DFT results

compound; symmetry; functional; B0 [GPa]
trivanadium heptaoxide; Pmmn; r2SCAN+U+rVV10; 74
BaCo2Al9; P6/mmm; DFT-r2SCAN; 89
FeCoPt6; P4/mmm; DFT-r2SCAN; 247
Sr3Zn4Si4; Immm; DFT-r2SCAN; 62